| compound | symmetry | system | method | remark | isotropic hyperfine constant a_iso of ¹³⁹La [MHz] | b(¹³⁹La) (A∥ = a_iso + 2b) [MHz] |
|---|---|---|---|---|---|---|
| hexagonal La2O3 | P-3m1 | Y on La's site next to interstitial H, charge 0, spin 1/2, about Cs symmetry, nucleus: La with 7 O at 2.35 to 2.74 Å, 4.81 Å from the atom with the most spin, mean of 2 alike | HSE06 | this charge is never the stable one; the isotropic part lacks core polarization | 22.0 | 3.59 |